HSE06 run on polar orthorhombic HfO2 (space group Pca2_1) with 6.25% of the cations replaced by Mg and 12.5% by Ta, cell and ions relaxed to zero stress, single Hf26Ta4Mg2O64 SQS cell, single-domain state, 1 along the long axis, 3 along P measured from the fluorite phase (remark: not checked against measurements) finished: elastic constant C44 = 92 GPa, elastic constant C55 = 79 GPa, elastic constant C66 = 124 GPa
PBEsol run on Pca2₁ ZrO2 with 6.25% Sc on cation sites, compensated by vacancies on 1.56% of O sites, (001)-oriented film, ε = 0% (biaxial), one Zr30Sc2O63 special quasirandom structure, monodomain, x1 along the long cell axis, x3 along P referenced to fluorite (remark: not checked against measurements) finished: elastic constant C44 = 76 GPa, elastic constant C55 = 77 GPa, elastic constant C66 = 109 GPa
r2SCAN+rVV10 run on polar orthorhombic (Pca21) HfO2 with Ce on 6.25% of the cation sites, (001)-oriented film, ε = 0% (biaxial), one Hf30Ce2O64 special quasirandom structure, monodomain, x1 along the long cell axis, x3 along P referenced to fluorite (remark: not checked against measurements) finished: elastic constant C44 = 95 GPa, elastic constant C55 = 93 GPa, elastic constant C66 = 133 GPa
HSE06 run on polar o-phase ZrO2 (Pca2_1) doped with Al on 6.25% of cation sites, with 1.56% of the O sites vacant for charge compensation and a further 3.12% vacant uncompensated, cell and ions relaxed to zero stress, single Zr30Al2O61 SQS cell, single-domain state, 1 along the long axis, 3 along P measured from the fluorite phase (remark: not checked against measurements) finished: elastic constant C44 = 75 GPa, elastic constant C55 = 59 GPa, elastic constant C66 = 96 GPa
r2SCAN+rVV10 run on polar orthorhombic (Pca21) Hf0.5Zr0.5O2 with Ga on 6.25% of the cation sites and compensating vacancies on 1.56% of the O sites, (001) film at 0% biaxial strain, one quasi-random Hf15Zr15Ga2O63 cell, single domain, axis 1 the long one and 3 along the polarization as counted from fluorite (remark: not checked against measurements) finished: elastic constant C44 = 76 GPa, elastic constant C55 = 69 GPa, elastic constant C66 = 108 GPa
LDA run on Pca2₁ ZrO2 with 12.5% Sb on cation sites, compensated by vacancies on 3.12% of O sites, cell and ions relaxed to zero stress, single Zr28Sb4O62 SQS cell, single-domain state, 1 along the long axis, 3 along P measured from the fluorite phase (remark: not checked against measurements) finished: elastic constant C44 = 75 GPa, elastic constant C55 = 65 GPa, elastic constant C66 = 100 GPa
LDA run on polar orthorhombic (Pca21) Hf0.5Zr0.5O2 with Y on 6.25% of the cation sites, Ce on 3.12% of the cation sites and compensating vacancies on 1.56% of the O sites, stress-free, one quasi-random Zr15Hf14Y2CeO63 cell, single domain, axis 1 the long one and 3 along the polarization as counted from fluorite (remark: not checked against measurements) finished: elastic constant C44 = 82 GPa, elastic constant C55 = 83 GPa, elastic constant C66 = 115 GPa
LDA run on polar orthorhombic (Pca21) HfO2 with Y on 6.25% of the cation sites and compensating vacancies on 1.56% of the O sites, (001) film at 0% biaxial strain, one quasi-random Hf30Y2O63 cell, single domain, axis 1 the long one and 3 along the polarization as counted from fluorite (remark: not checked against measurements) finished: elastic constant C44 = 90 GPa, elastic constant C55 = 89 GPa, elastic constant C66 = 128 GPa